Simulation summary

compound & system & functional & remark & shortest adsorbate-surface Co-Co bond length [Å] & shortest adsorbate-to-substrate Cl–Co bond distance [Å] & maximum Co–Cl bond distance in the adsorbate [Å] \\
\hline
CoCl2 adsorbed on Co/Si-terminated CoSi(100) precovered with 20.5 Co per nm² & 1.17 nm² cell & rev-vdW-DF2 & it may split as it lands & 2.32 & 2.26 & 2.33 \\